Simulation summary

crystal & symmetry & case & theory & remark & result \\
\hline
gas-phase dissociation SH(OMe)⁺ → SH⁺ + OCH3 & - & - & ωB97M-V//ωB97X-D3(BJ) & not checked against measurements & dissociation energy at 0 K 4.10 eV \\
an O vacancy with added 2 H near the interface of amorphous Al2O3 on β-Ga2O3(-201) & - & 1.1 Å into the β-Ga2O3 from interface 1 & TASK & one site in one model; shallow levels aren't counted; the passivant doesn't stay bonded at the defect; includes a wider rearrangement of the stack & stable charge with the Fermi level at the VBM of β-Ga2O3 4 e; stable charge with the Fermi level at the CBM of β-Ga2O3 2 e \\
adsorbed H$_{2}$O on clean TaC(100) & - & coverage 0.78 per nm², intact & vdW-DF2 & the same calculation in r2SCAN+rVV10 missed its lab check & adsorption energy (negative if bound) -0.61 eV \\
hydroxylated wurtzite ZnO(0001) with 5.6 bridging OH per nm², after adsorbing 5.5 HF per nm² & - & 1.08 nm² cell & r2SCAN+rVV10 & a rebuilt layer, which a real surface needn't reach; from a provisional projection; the polar slab has an unscreened field & ⟨ICOHP⟩ of intact Zn–O back bonds, before modification, surface Zn sites taking up 1 added F -2.01 eV; mean ICOHP of the intact Zn–O back bonds after modification, for surface Zn bonded to 1 added F -2.02 eV \\
bond cleavage in gaseous NbOBr⁻ yielding NbO⁻ and a neutral Br atom & - & - & ωB97M-V//ωB97X-D3(BJ) & not checked against measurements & dissociation energy at 0 K 4.40 eV \\
o-ZrO$_{2}$ (Pca21) with 12.5 cation % Y filled layer by layer into adjacent cation planes stacked along [001] and compensating vacancies at 3.12% of the O positions & - & stress-free, Zr28Y4O62 cell, single domain, axis 1 the long one and 3 along the polarization as counted from fluorite & r2SCAN+rVV10 & not checked against measurements; the polar phase is strongly distorted; functionals disagree widely & piezoelectric coefficient d$_{33}$ 3.1 pm/V; effective piezoelectric coefficient d33,f of a clamped film along c 2.64 pm/V \\
YAl$_{3}$N$_{4}$ & Cm & substitutional lanthanum impurity at the yttrium site, an ordered alloy & HSE06 & less sure for a partly filled d or f shell; the host's gap may be too narrow & (0/+) defect level above the top of the valence band 0.51 eV; (0/+) defect level below the bottom of the conduction band 3.23 eV \\
bare Cu(111) & - & RuO4 adsorbed on a full inhibitor layer of butylphosphonic acid (bound by BuPO3H2 → PC4H10O3* + ½ H2; 5.4 per nm²), less one molecule per cell,, 1.48 nm² cell & optB88-vdW//r2SCAN+rVV10 & not checked against measurements; it binds more strongly between the inhibitors; the adsorbed precursor is ionized, so this holds only at about one per cell; the reference layer relaxed to a lower form & adsorption energy of the intact molecule, negative when bound -0.79 eV \\
antipolar Pbca-HfO$_{2}$ with 6.25% of the host cations replaced by titanium & - & clamped to the polar phase's (111) plane at +2% biaxial strain, in its own lowest orientation, one quasi-random Hf30Ti2O64 cell & r2SCAN & not checked against measurements & energy relative to the polar orthorhombic Pca2_1 film 9.5 meV per formula unit \\
OH-terminated amorphous InGaZnO$_{4}$ (6.9 OH nm⁻²) & - & surface Zn atom (bonded to 4 O; 2.5 Å below the adsorbate-free surface's top heavy atom) beside reacted ClF3 (split into ClF2O (with O from the slab, on In) and F (on In)), coverage 0.86 per nm² & r2SCAN ΔSCF on r2SCAN+rVV10 geometries & its lab check passed, but had no case like this; one small patch, and a learned potential made the glass; the surface is metastable, as it has a lower form; its calibration, in a metal, may not carry over; other products may be lower & Zn 2p3/2 BE (vs. E$_{vac}$ of the adsorbate-free surface, one-point calibration to experiment) 1026.17 eV \\
gas-phase dissociative ionization e⁻ + YH(NHMe)2 → YH(NHMe)⁺ + NHMe + 2 e⁻ & - & - & ωB97M-V//ωB97X-D3(BJ) & not checked against measurements & thermodynamic energy threshold E$_{thr}$ at 0 K 9.55 eV \\
an O vacancy with added H near the interface of amorphous Al2O3 on amorphous InGaZnO4 & - & 0.2 Å into the amorphous InGaZnO4 from interface 1 & TASK & one site in one model; the glass itself may hold the carrier; the passivant doesn't stay bonded at the defect; its depth differs with its charge; the same calculation in HSE06 missed its lab check & +3/+1 trap level above the valence band edge of amorphous InGaZnO$_{4}$ 1.53 eV \\
reaction [SnCl(H$_{2}$O)$_{3}$]⁺ + Cl⁻ ⇌ [SnCl$_{2}$(H$_{2}$O)$_{2}$] + H$_{2}$O in aqueous solution & - & - & ωB97M-V/SMD//B3LYP-D4 with 12 explicit outer waters & this method missed its lab check; the method's mean absolute error on like measurements is 1.8 log units & log10 of the association constant at 25 °C -1.7; ΔG°_rxn(25 °C) 10.0 kJ mol⁻¹ \\
adsorbed SiFN(CH$_{3}$)$_{2}$ on silicon-terminated MoSi$_{2}$(10-11) (hexagonal polymorph) & - & - & rev-vdW-DF2 & - & net Bader charge of the adsorbate -0.40 e; work function change upon adsorption at one adsorbate per 1.07 nm² -0.67 eV; highest adsorbate normal-mode frequency (harmonic approximation) 3028 1/cm \\
Y-doped wurtzite Al$_{0.67}$Sc$_{0.33}$N with Y on 12.5% of cation sites & - & stress-free, one quasi-random Al26Sc16Y6N48 cell & r2SCAN+rVV10 & - & cell volume normalised by the number of cation sites 24.56 Å3; unit-cell c/a ratio 1.485; average internal cell parameter u, in units of c 0.4057 \\
a (110) superlattice of rutile TiO2 and SiO2 & - & 3 and 1 cation planes in turn, stress-free, space group Pmmm, the ideal rutile cell's axes a ≤ b, single domain at 0 K and fixed strain & LDA & the same calculation in r2SCAN+rVV10 missed its lab check; functionals give different space groups; undoped rutile TiO2 comes out much too soft & ε$_{r}$ (E ⊥ layers, between ±1 MV/cm) 41.7; field-induced out-of-plane polarization at 1 MV/cm 3.61 μC cm⁻²; W$_{st}$ (1 MV/cm, E ⊥ layers) 1.80 J/cm³ \\
isolated neutral He–Tc atom pair & - & lowest electronic state found & scalar-relativistic r2SCAN & - & excitation energy from the lowest to the next electron configuration found at 2.6 Å 0.13 eV \\
MoO$_{2}$(C$_{4}$H$_{3}$O$_{6}$)(OH)(H$_{2}$O)²⁻ (aq) & - & distorted octahedral, singlet, ligand bound by 1 alcohol O and 1 carboxyl O, protonated at alcohol O; ligand, in any protonation state: L-tartrate & ωB97M-V/SMD//B3LYP-D4 with no outer waters & - & HOMO level -9.681 eV; E(LUMO) (may correspond to a diffuse state) 0.411 eV; ΔE$_{solv}$ (continuum model) -751.7 kJ mol⁻¹; dipole moment (origin at the center of mass) 11.38 D \\
Si$_{0.5}$Ge$_{0.5}$(100)-(2×1) with one Cl per dimer atom, after substituting F for 0.8 Cl per nm² & - & 1.23 nm² cell & r2SCAN+rVV10 & from a provisional projection; one random arrangement of the alloy & average F–Si ICOHP of added F bonded to 1 Si -8.31 eV; mean BO(F–Si) by ICOBI, added F bonded to 1 Si 0.69 \\
amorphous multicomponent oxide with In, Ga and Zn cations in a mole ratio of 1:3:2 & - & Ga atom (bonded to 4 O at 1.80 to 1.89 Å) (the 2nd highest in coupling of 4 such), defect-free, quenched sample 4 & r2SCAN & such values missed their lab check; a learned potential made the glass & C_Q(⁷¹Ga) -14.0 MHz; EFG asymmetry parameter η 0.63 \\
clean molybdenum (110) surface & - & MoO2Cl2 adsorbed on a full inhibitor layer of bis(dimethylamino)dimethylsilane (bound by SiMe2(NMe2)2 → SiC6H17N2* + ½ H2; 2.0 per nm²), 1.54 nm² cell & r2SCAN+rVV10 & the adsorbed precursor is ionized, so this holds only at about one per cell & nearest-neighbour distance from the molecule's Mo to inhibitor H 2.86 Å; precursor Mo height above the top non-hydrogen atom of the undisturbed layer 0.4 Å; net charge of the adsorbed molecule by Bader charge analysis -0.83 e \\
gas-phase dissociative ionization e⁻ + SbCl2(OMe) → SbCl2⁺ + OCH3 + 2 e⁻ & - & - & CCSD(T)//ωB97X-D3(BJ) & not checked against measurements & thermodynamic energy threshold E$_{thr}$ at 0 K 11.50 eV \\
amorphous multicomponent oxide with In, Ga and Zn cations in a mole ratio of 1:3:6 & - & Zn atom (neighbours O at 1.95, 2.00, 2.05 and 2.29 Å; nearest metal Ga at 2.75 Å; 1.85 Å from the defect) at an O vacancy (charge +1; the missing O was bonded to 1 Ga and 3 Zn; nearest metals Ga at 1.8 Å, Zn at 1.9 Å, Zn at 2.1 Å, Zn at 2.6 Å and Ga at 3.1 Å) & HSE06 on r2SCAN geometries & not checked against measurements; a learned potential made the glass; the isotropic part lacks core polarization; this form is never the stable one in HSE06 & isotropic ⁶⁷Zn hyperfine coupling constant 232 MHz; ⁶⁷Zn hyperfine tensor eigenvalue closest to zero 223 MHz; principal ⁶⁷Zn hyperfine coupling constant of intermediate magnitude 225 MHz; principal ⁶⁷Zn HFCC (largest in magnitude) 248 MHz \\
rock salt scandium monosulfide & - & r2SCAN structure & HSE06 & - & ρ₀ × λ, isotropic constant electron mean free path 8.61 ×10⁻¹⁶ Ω m² \\